Simulation summary

- trigonal Cd1 Mg1 Te3 Zn1 (No. 156), V_{Te}^{0} center (next to 1 Cd and 3 Zn), 24-atom cell, from the pure elements: GGA-PBE formation energy 2.53 eV
- trigonal Al1 Ga3 P4 (No. 156), Al_{Ga}^{0} center (site 3 of 3), 32-atom cell, from the pure elements: GGA-PBEsol formation energy -0.34 eV
- Zr6AlSiC4 (P-6m2), neutral Zr vacancy (site 1 of 3), 36-atom cell, from the pure elements: GGA-PBEsol formation energy 6.25 eV
- rhombohedral Na2 Nb1 O6 Ta1 (No. 148), Na_{Nb}^{0} center, 40-atom cell, from the pure elements: PET-OMat-S (machine-learned potential) formation energy 12.43 eV
- Ca3Cu2O4Cl2 (I4/mmm), neutral O vacancy, 44-atom cell, from the pure elements: DFT-LDA (remark: doubtful: it includes the strain energy of another functional's geometry) formation energy 3.01 eV
- monoclinic Hf1 Si8 Ta1 Ti2 (No. 6), V_{Si}^{0} center (site 4 of 8), 24-atom cell, from the pure elements: SevenNet-0 (machine-learned potential) formation energy 1.09 eV
- hexagonal C1 Re2 (No. 194), H_{i}^{0} center, 24-atom cell, C-rich: GGA-PBEsol (remark: doubtful: it includes the strain energy of another functional's geometry) formation energy 0.41 eV
- trigonal Hg1 Se1 Te2 Zn2 (No. 156), Zn_{Hg}^{0} center, 24-atom cell, from the pure elements: GGA-PBEsol formation energy -0.75 eV
- cubic yttrium platinum bismuth (No. 216), Bi_{i}^{0} center, 24-atom cell, from the pure elements: PET-OMat-S+D3(BJ) (machine-learned potential) formation energy 3.56 eV
- triclinic Al5 As2 Ga2 In1 P6 (No. 1), V_{P}^{0} center (site 3 of 6), 32-atom cell, from the pure elements: PET-OMat-S (machine-learned potential) formation energy 3.57 eV
- monoclinic Al4 As1 P3 (No. 8), V_{Al}^{0} center (site 2 of 4), 32-atom cell, from the pure elements: DFT-LDA (remark: doubtful: it includes the strain energy of another functional's geometry) formation energy 5.37 eV
- θ-aluminium oxide, V_{O}^{0} center (site 1 of 3), 30-atom cell, O-rich: GGA-PBEsol formation energy 6.61 eV
- tetragonal Hf1 N2 Ti1 (No. 123), V_{Ti}^{0} center, 32-atom cell, from the pure elements: DFT-LDA formation energy 3.22 eV
- HfTaNbC3 (Imm2), neutral C vacancy (site 2 of 3), 30-atom cell, from the pure elements: PET-MAD-S 1.6 (machine-learned potential) formation energy 1.06 eV
- tetragonal Ir1 La1 Si3 (No. 107), V_{La}^{0} center, 25-atom cell, from the pure elements: GGA-PBEsol formation energy 4.75 eV
- Hg2ZnTe3 (C2), neutral Li interstitial, 24-atom cell, from the pure elements: WC (remark: doubtful: it includes the strain energy of another functional's geometry) formation energy -0.58 eV
- rhombohedral C5 Ta8 (No. 166), V_{Ta}^{0} center (4-fold site), 26-atom cell, Ta-rich: PET-MAD-S 1.6 (machine-learned potential) formation energy 5.02 eV
- 4H-zinc(II) sulfide (No. 186), V_{Zn}^{0} center (site 2 of 2), 32-atom cell, Zn-rich: GGA-PBEsol formation energy 4.05 eV
- Cu2Co2AsSb (P4mm), neutral As vacancy, 24-atom cell, from the pure elements: PET-OMat-S (machine-learned potential) formation energy 2.82 eV
- hexagonal Al6 La1 Y1 (No. 187), V_{La}^{0} center, 48-atom cell, from the pure elements: GGA-PBEsol formation energy 3.43 eV
- monoclinic Ge2 N8 Si1 Sn3 (No. 6), Sn_{i}^{0} center, 28-atom cell, from the pure elements: MS2 (remark: doubtful: it includes the strain energy of another functional's geometry) formation energy 2.33 eV
- orthorhombic Co2 Si3 Ta1 Zr2 (No. 36), V_{Si}^{0} center (site 3 of 3), 48-atom cell, from the pure elements: GGA-PBEsol formation energy 4.43 eV
- monoclinic Al1 As1 Ga2 In1 P3 (No. 6), V_{Ga}^{0} center (next to 4 P), 32-atom cell, from the pure elements: SevenNet-0+D3(BJ) (machine-learned potential) formation energy 2.76 eV
- NaO (P-62m), neutral Na vacancy (site 1 of 2), 36-atom cell, Na-rich: RPBE (remark: doubtful: it includes the strain energy of another functional's geometry) formation energy 2.12 eV
- TaNbVN3 (P3m1), neutral V-on-Ta antisite, 24-atom cell, from the pure elements: GGA-PBE (remark: doubtful: it includes the strain energy of another functional's geometry) formation energy -0.44 eV
- orthorhombic Ni1 Pt1 Si2 Ti2 (No. 26), V_{Si}^{0} center (site 2 of 2), 24-atom cell, from the pure elements: r2SCAN meta-GGA (remark: doubtful: it includes the strain energy of another functional's geometry) formation energy 3.29 eV
- 2H-tungsten(IV) selenide, V_{Se}^{0} center, 24-atom cell, Se-rich: PET-OMat-S (machine-learned potential) (remark: doubtful: it includes the strain energy of another functional's geometry) formation energy 2.83 eV
- rhombohedral C2 Ta1 Zr1 (No. 166), V_{Ta}^{0} center, 28-atom cell, from the pure elements: SevenNet-0 (machine-learned potential) formation energy 5.33 eV
- hexagonal C1 N2 Nb3 (No. 187), V_{C}^{0} center, 24-atom cell, from the pure elements: PET-OMAD-S (machine-learned potential) formation energy 1.77 eV
- orthorhombic Al8 Mo1 Ti3 (No. 44), O_{i}^{0} center, 24-atom cell, from the pure elements: r2SCAN meta-GGA (remark: doubtful: it includes the strain energy of another functional's geometry) formation energy -2.41 eV
- MgZnGe2O6 (Pmc21), neutral Mg-on-Zn antisite, 40-atom cell, from the pure elements: GGA-PBE formation energy -2.86 eV
- Li2CdZnP2 (R3m), neutral P vacancy (next to 3 Cd, 4 Li and 1 Zn), 24-atom cell, from the pure elements: PET-OMat-S (machine-learned potential) formation energy 1.96 eV